{"formula": "AlAu₄Mg₂Ca", "sg": "R3̄m", "xc": "r2SCAN meta-GGA", "5d orbital population per Au atom (occupied states)": 9.8, "centroid of the occupied Au 5d PDOS (EF = 0) [eV]": -5.18, "3p orbital population per Al atom (occupied states)": 2.9, "centroid of the occupied Al 3p PDOS (EF = 0) [eV]": -4.29}
{"formula": "UAgTlSe₄", "sg": "P1̄", "xc": "r2SCAN+rVV10", "6s orbital population per Tl atom (occupied states)": 1.9, "centroid of the occupied Tl 6s PDOS (EF = 0) [eV]": -4.69, "6p orbital population per Tl atom (occupied states)": 1.0, "4d orbital population per Ag atom (occupied states)": 9.7, "centroid of the occupied Ag 4d PDOS (EF = 0) [eV]": -4.31, "6d orbital population per U atom (occupied states)": 2.5}
{"formula": "In₅Zn₂Zr₄", "sg": "P2/m", "xc": "r2SCAN meta-GGA", "4d orbital population per Zr atom (occupied states)": 3.3, "centroid of the occupied Zr 4d PDOS (EF = 0) [eV]": -1.69, "3d orbital population per Zn atom (occupied states)": 9.9, "centroid of the occupied Zn 3d PDOS (EF = 0) [eV]": -7.40, "5s orbital population per In atom (occupied states)": 1.1, "centroid of the occupied In 5s PDOS (EF = 0) [eV]": -6.00}
{"formula": "Sc5Ga6Al", "sg": "Immm", "xc": "r2SCAN meta-GGA", "3d orbital population per Sc atom (occupied states)": 1.9, "centroid of the occupied Sc 3d PDOS (EF = 0) [eV]": -1.80, "4s orbital population per Ga atom (occupied states)": 1.2, "centroid of the occupied Ga 4s PDOS (EF = 0) [eV]": -6.42, "4p orbital population per Ga atom (occupied states)": 2.3, "centroid of the occupied Ga 4p PDOS (EF = 0) [eV]": -2.75}